First-principles data

With r²SCAN+D3(BJ), we obtain for rhombohedral InSbO3 [R-3] a lattice parameter along the a axis of 5.376 Å, a unit-cell parameter c of 19.94 Å, a mass density of 5.681 g/cm³, an average nearest-neighbor distance ⟨dNN⟩ of 2.016 Å and an average spacing between neighboring layers of 6.645 Å. With r2SCAN meta-GGA, we obtain for a Pb-on-In substitution (site 2 of 3) in monoclinic Al2GaIn3As6 [Cm] (1 in every 9 substituted) a lattice parameter along the a axis of 13.91 Å, a unit cell dimension b of 4.166 Å, a unit-cell parameter c of 11.85 Å, an average bond length at the dopant site (4 nearest neighbors) of 2.775 Å and a lattice volume change on a per-atom basis of 1.317 %. Calculations on Ba3Mg2Cu2Sb4 [P-3m1] with r2SCAN meta-GGA yield a lattice parameter along the a axis of 4.681 Å and a unit-cell parameter c of 17.75 Å. Calculations on an In-on-Zn substitution in tetragonal Ni2ZnSe4 [I4_1/amd] (1 in every 4 substituted) with r2SCAN meta-GGA yield a lattice parameter along the a axis of 7.278 Å, a unit-cell parameter c of 10.31 Å, an average bond length at the dopant site (4 nearest neighbors) of 2.583 Å and a lattice volume change on a per-atom basis of 2.661 %. Calculations on Os substituting for Ir in HfFeIrGa [F-43m] (1 in 8) with r2SCAN meta-GGA yield a lattice parameter along the a axis of 6.150 Å, an average bond length at the dopant site (8 nearest neighbors) of 2.645 Å and a lattice volume change on a per-atom basis of 0.074 %. Calculations on pyrite-type ruthenium diselenide with r2SCAN meta-GGA yield a lattice parameter along the a axis of 5.971 Å, a mass density of 8.080 g/cm³, an average nearest-neighbor distance ⟨dNN⟩ of 2.480 Å and a shortest interatomic distance of 2.477 Å. In experiments on it, a = 5.933 Å (pyrite) and the density is 8.25 g/cm³ (pyrite). With r2SCAN meta-GGA, we obtain for Pd substituting for Cr in L12 CrPt3 [Pm-3m] (25% Pd) a lattice parameter along the a axis of 3.907 Å, an average bond length at the dopant site (12 nearest neighbors) of 2.781 Å and a lattice volume change on a per-atom basis of 0.846 %. With r²SCAN+D3(BJ), we obtain for rhombohedral CaPS3 [R-3] a lattice parameter along the a axis of 6.487 Å and a unit-cell parameter c of 19.31 Å. With r2SCAN meta-GGA, we obtain for a Li-on-Ni substitution (site 1 of 4) in monoclinic Ni4PdCo [Cm] (1 in every 24 substituted) a lattice parameter along the a axis of 10.95 Å, a unit cell dimension b of 2.550 Å, a unit-cell parameter c of 5.040 Å, an average bond length at the dopant site (12 nearest neighbors) of 2.555 Å and a lattice volume change on a per-atom basis of 0.212 %. With r2SCAN meta-GGA, we obtain for a Zr-on-Y substitution (site 2 of 2) in tetragonal Cu5Y4La [P4/mmm] (1 in every 16 substituted) a lattice parameter along the a axis of 3.480 Å, a unit-cell parameter c of 17.51 Å, an average bond length at the dopant site (8 nearest neighbors) of 2.765 Å and a lattice volume change on a per-atom basis of -1.020 %. With r2SCAN meta-GGA, we obtain for a Cd-on-Bi substitution in cubic Bi3Zr4 [I-43d] (1 in every 12 substituted) a lattice parameter along the a axis of 8.803 Å, an average bond length at the dopant site (8 nearest neighbors) of 3.033 Å and a lattice volume change on a per-atom basis of -0.722 %. With r2SCAN meta-GGA, we obtain for an In-on-Sn substitution in hexagonal Sn3NiIr2Sc3 [P-62m] (11.1% In-doped) a lattice parameter along the a axis of 7.533 Å, a unit-cell parameter c of 3.313 Å, an average bond length at the dopant site (4 nearest neighbors) of 2.736 Å and a lattice volume change on a per-atom basis of -0.146 %.